Computed values

crystal	system	functional	remark	result
amorphous InGaZnO4 (cooled at 3 K/ps)	Zn atom (bonded to 4 O; 2.40 Å from the defect) at an O vacancy holding two H (charge +2; as one H on metal and a hydroxyl; the missing O was bonded to 3 Ga; nearest metals Ga at 1.6 Å, Ga at 2.1 Å, Ga at 2.7 Å, Ga at 2.9 Å and In at 3.4 Å)	HSE06 on r2SCAN geometries	such values missed their lab check; a learned potential made the glass; includes a lasting rearrangement of the glass; the sign means little, as η is near 1	⁶⁷Zn quadrupole coupling constant (C_Q) -23.5 MHz
amorphous Ga-Zn oxide (Ga:Zn = 1:1)	Zn atom (neighbours O at 1.88, 1.89 and 1.96 Å; nearest metal Ga at 2.89 Å; 3.06 Å from the defect) at an O vacancy (charge +2; the missing O was bonded to 2 Ga and 2 Zn; nearest metals Ga at 2.5 Å, Zn at 2.6 Å, Zn at 3.0 Å, Ga at 3.1 Å and Zn at 3.1 Å)	HSE06 on r2SCAN geometries	such values missed their lab check; a learned potential made the glass	⁶⁷Zn quadrupole coupling constant (C_Q) 49.7 MHz; quadrupolar asymmetry parameter η$_{Q}$ 0.54
non-crystalline In–Ga–Zn oxide with [In]:[Ga]:[Zn] = 1:1:4	Zn atom (bonded to 3 O; to 4 O without the defect; 3.33 Å from the defect) at an O vacancy holding one H (charge +1; as H on metal; the missing O was bonded to 4 Zn; nearest metals Zn at 2.1 Å, Zn at 2.3 Å, Zn at 2.4 Å, Zn at 2.6 Å and Zn at 3.3 Å)	HSE06 on r2SCAN geometries	such values missed their lab check; a learned potential made the glass; includes a lasting rearrangement of the glass	⁶⁷Zn quadrupole coupling constant (C_Q) 51.4 MHz
amorphous In-Ga-Zn oxide (In:Ga:Zn = 1:3:6)	Zn atom (bonded to 4 O; 2.97 Å from the defect) at interstitial H (charge -1; as a hydroxyl; nearest metals Zn at 2.4 Å, Zn at 2.5 Å, Zn at 2.6 Å, Ga at 2.6 Å and Zn at 3.0 Å)	LAK on r2SCAN geometries	such values missed their lab check; a learned potential made the glass; metals trap two of the electrons, and in HSE06 such forms are almost never as stable as charge +1; includes a lasting rearrangement of the glass	⁶⁷Zn quadrupole coupling constant (C_Q) 22.3 MHz
indium zinc oxide (amorphous, 1 In per 5 Zn)	Zn atom (bonded to 4 O; 3.19 Å from the defect) at an O vacancy holding one H (charge +1; as H on metal; the missing O was bonded to 1 In and 3 Zn; nearest metals Zn at 1.9 Å, Zn at 2.0 Å, In at 2.4 Å, Zn at 2.8 Å and Zn at 3.1 Å)	LAK on r2SCAN geometries	such values missed their lab check; a learned potential made the glass	⁶⁷Zn quadrupole coupling constant (C_Q) 16.4 MHz
non-crystalline In–Ga–Zn oxide with [In]:[Ga]:[Zn] = 5:1:3	Zn atom (bonded to 5 O at 1.93 to 2.37 Å), no defects, quench #2	LAK on r2SCAN geometries	such values missed their lab check; a learned potential made the glass	⁶⁷Zn quadrupole coupling constant (C_Q) 16.4 MHz
non-crystalline In–Ga–Zn oxide with [In]:[Ga]:[Zn] = 1:3:2	Zn atom (bonded to 4 O at 1.94 to 2.07 Å), no defects, quench #1	r2SCAN with semicore states	such values missed their lab check; a learned potential made the glass	⁶⁷Zn quadrupole coupling constant (C_Q) 24.0 MHz
amorphous In-Ga-Zn oxide (In:Ga:Zn = 4:1:1)	Zn atom (neighbours O at 2.03, 2.06, 2.11 and 2.12 Å; H at 1.77 Å; nearest metal In at 2.99 Å; 1.77 Å from the defect) at interstitial H (charge -1; as H on metal; nearest metals Zn at 1.8 Å, In at 1.8 Å, In at 2.8 Å, Ga at 2.9 Å and In at 3.0 Å)	HSE06 on r2SCAN geometries	such values missed their lab check; a learned potential made the glass; usually not the lowest form at this charge	⁶⁷Zn quadrupole coupling constant (C_Q) 18.1 MHz; quadrupolar asymmetry parameter η$_{Q}$ 0.48
amorphous In-Ga-Zn oxide (In:Ga:Zn = 4:2:3)	Zn atom (bonded to 4 O; 3.22 Å from the defect) at an O vacancy holding two H (charge 0; as two H on metals; the missing O was bonded to 2 In and 2 Ga; nearest metals Ga at 1.7 Å, Ga at 2.2 Å, In at 2.4 Å, In at 2.4 Å and Zn at 3.6 Å)	LAK on r2SCAN geometries	such values missed their lab check; a learned potential made the glass	⁶⁷Zn quadrupole coupling constant (C_Q) 23.8 MHz
amorphous In-Zn oxide (In:Zn = 1:2)	Zn atom (bonded to 4 O; 3.51 Å from the defect) at an O vacancy holding two H (charge 0; as two H on metals; the missing O was bonded to 4 In; nearest metals In at 2.3 Å, In at 2.6 Å, In at 2.6 Å, In at 2.8 Å and Zn at 3.0 Å)	HSE06 on r2SCAN geometries	such values missed their lab check; a learned potential made the glass	⁶⁷Zn quadrupole coupling constant (C_Q) 33.0 MHz
gallium zinc oxide (amorphous, 1 Ga per 5 Zn)	Zn atom (neighbours O at 1.91, 1.91 and 1.95 Å; nearest metal Zn at 2.82 Å; 2.28 Å from the defect) at an O vacancy (charge +2; the missing O was bonded to 1 Ga and 2 Zn; nearest metals Zn at 2.3 Å, Zn at 2.6 Å, Zn at 2.7 Å, Zn at 2.7 Å and Ga at 3.1 Å)	r2SCAN meta-GGA	such values missed their lab check; a learned potential made the glass; includes a lasting rearrangement of the glass	⁶⁷Zn quadrupole coupling constant (C_Q) 49.9 MHz; quadrupolar asymmetry parameter η$_{Q}$ 0.14
amorphous In-Ga-Zn oxide (In:Ga:Zn = 1:1:2)	Zn atom (bonded to 5 O at 1.94 to 2.18 Å), defect-free, quenched sample 4	HSE06 on r2SCAN geometries	such values missed their lab check; a learned potential made the glass	⁶⁷Zn quadrupole coupling constant (C_Q) -12.3 MHz
amorphous In-Ga-Zn oxide (In:Ga:Zn = 5:1:6)	Zn atom (bonded to 5 O; 3.49 Å from the defect) at an O vacancy holding one H (charge +1; as H on metal; the missing O was bonded to 1 In, 1 Ga and 2 Zn; nearest metals Zn at 1.9 Å, In at 2.0 Å, Ga at 2.9 Å, Zn at 3.5 Å and Zn at 3.6 Å)	r2SCAN meta-GGA	such values missed their lab check; a learned potential made the glass; includes a lasting rearrangement of the glass	⁶⁷Zn quadrupole coupling constant (C_Q) 13.8 MHz; quadrupolar asymmetry parameter η$_{Q}$ 0.66
indium zinc oxide (amorphous, 1 In per 3 Zn)	Zn atom (bonded to 4 O at 1.90 to 2.18 Å), no defects, quench #3	r2SCAN meta-GGA	such values missed their lab check; a learned potential made the glass	⁶⁷Zn quadrupole coupling constant (C_Q) 27.9 MHz; quadrupolar asymmetry parameter η$_{Q}$ 0.38
non-crystalline In–Ga–Zn oxide with [In]:[Ga]:[Zn] = 3:1:2	Zn atom (bonded to 4 O; 3.05 Å from the defect) at an O vacancy holding one H (charge -1; as H on metal; the missing O was bonded to 2 In and 2 Zn; nearest metals In at 1.3 Å, In at 1.7 Å, In at 2.8 Å, Zn at 3.8 Å and Ga at 3.8 Å)	r2SCAN meta-GGA	such values missed their lab check; a learned potential made the glass; metals trap two of the electrons, and in HSE06 such forms are almost never as stable as charge +1	⁶⁷Zn quadrupole coupling constant (C_Q) 15.9 MHz; quadrupolar asymmetry parameter η$_{Q}$ 0.45
amorphous In-Ga-Zn oxide (In:Ga:Zn = 2:1:2)	Zn atom (bonded to 3 O and 1 H; to 4 O without the defect; 1.75 Å from the defect) at an O vacancy holding one H (charge -1; as H on metal; the missing O was bonded to 2 Ga and 1 Zn; nearest metals Zn at 1.7 Å, Ga at 1.8 Å, Ga at 2.6 Å, Zn at 2.9 Å and In at 3.2 Å)	LAK on r2SCAN geometries	such values missed their lab check; a learned potential made the glass; it may ionize in a larger cell; metals trap two of the electrons, and in HSE06 such forms are almost never as stable as charge +1; includes a lasting rearrangement of the glass	⁶⁷Zn quadrupole coupling constant (C_Q) 14.0 MHz
indium zinc oxide (amorphous, 1 In per 1 Zn)	Zn atom (bonded to 3 O; to 4 O without the defect; 2.72 Å from the defect) at interstitial H (charge -1; as a hydroxyl; nearest metals In at 2.6 Å, In at 2.6 Å, Zn at 2.7 Å, In at 2.7 Å and Zn at 2.7 Å)	r2SCAN meta-GGA	such values missed their lab check; a learned potential made the glass; the structure isn't a minimum in HSE06; it may ionize in a larger cell; metals trap two of the electrons, and in HSE06 such forms are almost never as stable as charge +1; includes a lasting rearrangement of the glass	⁶⁷Zn quadrupole coupling constant (C_Q) 49.9 MHz; quadrupolar asymmetry parameter η$_{Q}$ 0.34
amorphous In-Ga-Zn oxide (In:Ga:Zn = 1:2:1)	Zn atom (bonded to 5 O at 1.95 to 2.33 Å), defect-free, quenched sample 1	r2SCAN meta-GGA	such values missed their lab check; a learned potential made the glass	⁶⁷Zn quadrupole coupling constant (C_Q) 14.7 MHz; quadrupolar asymmetry parameter η$_{Q}$ 0.73
amorphous Ga-Zn oxide (Ga:Zn = 1:2)	Zn atom (bonded to 4 O at 1.88 to 2.04 Å), defect-free, quenched sample 1	HSE06 on r2SCAN geometries	such values missed their lab check; a learned potential made the glass	⁶⁷Zn quadrupole coupling constant (C_Q) -24.4 MHz
amorphous In-Zn oxide (In:Zn = 2:1)	Zn atom (bonded to 5 O; 3.26 Å from the defect) at an O vacancy holding two H (charge +2; as one H on metal and a hydroxyl; the missing O was bonded to 2 In and 2 Zn; nearest metals In at 2.0 Å, Zn at 2.1 Å, In at 2.7 Å, Zn at 3.3 Å and Zn at 3.4 Å)	LAK on r2SCAN geometries	such values missed their lab check; a learned potential made the glass	⁶⁷Zn quadrupole coupling constant (C_Q) -20.3 MHz